Yttrium incorporated on the silicon sublattice in 4H-silicon carbide in #186 (on the quasi-cubic site of Si, net spin 1 μB at charge 0 and 0 μB at charge -1) was studied in HISS (remark: such barriers missed their lab check, and real ones can be far lower), where its activation barrier for capture of an electron at charge 0, Marcus model equals 2.07 eV and its Marcus activation energy for hole capture by the defect in charge state -1 equals 0.13 eV.
A gallium–iron defect pair (Ga_Si–Fe_i) in silicon (net spin 4 μB at charge +1 and 3 μB at charge 0) was studied in DD-r²SCAN (remark: the carrier changes its orbital on the way; such barriers missed their lab check, and real ones can be far lower), where its activation barrier for capture of an electron at charge +1, Marcus model equals 2.46 eV and its Marcus activation energy for hole capture by the defect in charge state 0 equals 0.04 eV.
Ti on Si's site next to a vacancy of N in β-Si3N4 in P63/m (on the N site with 3 Si neighbours at a mean 1.73 Å, net spin 0 μB at charge +3 and 1 μB at charge +2, in a metastable form at charge +3) was studied in r2SCAN (remark: one charge is never the lowest (negative U); one charge would lose its carrier to a band; from an extrapolated curve; such barriers missed their lab check, and real ones can be far lower), where its Marcus activation energy for hole capture by the defect in charge state +2 equals 0.47 eV.
Rhenium incorporated on the aluminum sublattice in alpha-aluminum oxide (net spin 3 μB at charge +1 and 2 μB at charge 0) was studied in HSE06 (remark: such barriers missed their lab check, and real ones can be far lower), where its activation barrier for capture of an electron at charge +1, Marcus model equals 1.22 eV.
Interstitial As in zinc-blende GaAs in F-43m (net spin 0 μB at charge +1 and 1 μB at charge 0, in a metastable form at charge 0) was studied in r2SCAN (remark: one vibration describes it poorly; from an extrapolated curve; such barriers missed their lab check, and real ones can be far lower), where its activation barrier for capture of an electron at charge +1, Marcus model equals 0.09 eV and its Marcus activation energy for hole capture by the defect in charge state 0 equals 0.01 eV.
A magnesium–hydrogen defect pair (Mg_Al–H_i) in aluminum nitride (net spin 0 μB at charge 0 and 1 μB at charge -1, in a metastable form at charge -1) was studied in r2SCAN (remark: one charge is never the lowest (negative U); one vibration describes it poorly; other motions may carry the capture; from an extrapolated curve; such barriers missed their lab check, and real ones can be far lower), where its Marcus activation energy for hole capture by the defect in charge state -1 equals 0.22 eV.
Selenium incorporated on the oxygen sublattice in monoclinic zirconium dioxide in #14 (on the O site with 3 Zr neighbours at a mean 2.09 Å, net spin 1 μB at charge +1 and 0 μB at charge 0) was studied in HISS (remark: it has rearranged away from the named sites; one charge is never the lowest (negative U); the host also self-traps holes; such barriers missed their lab check, and real ones can be far lower), where its Marcus activation energy for hole capture by the defect in charge state 0 equals 0.34 eV.
Within HSE06, an aluminum-on-arsenic antisite defect in aluminum arsenide (net spin 0 μB at charge +4 and 1 μB at charge +3) (remark: one charge is never the lowest (negative U); such barriers missed their lab check, and real ones can be far lower) is found to have an activation barrier for capture of an electron at charge +4, Marcus model of 0.99 eV, a classical h⁺ capture barrier (CCD curve crossing, q_initial = +3) of 0.05 eV and a Marcus activation energy for hole capture by the defect in charge state +3 of 0.05 eV.
Within DD-r²SCAN, Ni on Ti's site in anatase TiO2 in I41/amd (net spin 1 μB at charge +1 and 0 μB at charge 0) (remark: the same atoms are lower as another defect; a lower electronic state was found; from an extrapolated curve; such barriers missed their lab check, and real ones can be far lower) is found to have an activation barrier for capture of an electron at charge +1, Marcus model of 0.51 eV.
Within r2SCAN, a silicon–silicon defect pair (Si_Hf–Si_Hf) in monoclinic hafnia in #14 (net spin 0 μB at charge 0 and 1 μB at charge -1) (remark: one charge is never the lowest (negative U); one vibration describes it poorly; the host also self-traps holes; from an extrapolated curve; such barriers missed their lab check, and real ones can be far lower) is found to have a Marcus activation energy for hole capture by the defect in charge state -1 of 0.36 eV.
A fluorine–hydrogen defect pair (F_O–H_i) in HZO in #7 (on the O site with 1 Hf + 2 Zr neighbours at a mean 2.11 Å, net spin 1 μB at charge -1 and 0 μB at charge -2) was studied in HISS (remark: one charge is never the lowest (negative U); one vibration describes it poorly; from an extrapolated curve; such barriers missed their lab check, and real ones can be far lower), where its activation barrier for capture of an electron at charge -1, Marcus model equals 0.21 eV.
Within HISS, a sulfur–vacancy defect pair (S_O–Vac_Ga) in beta-gallium(III) oxide (on the Ga site with 4 O neighbours at a mean 1.84 Å and the O site with 3 Ga neighbours at a mean 1.87 Å, net spin 0 μB at charge +1 and 1 μB at charge 0) (remark: one charge is never the lowest (negative U); the same atoms are lower as another defect; a lower electronic state was found; it has rearranged away from the named sites; the host also self-traps holes; from an extrapolated curve; such barriers missed their lab check, and real ones can be far lower) is found to have a Marcus activation energy for hole capture by the defect in charge state 0 of 0.15 eV.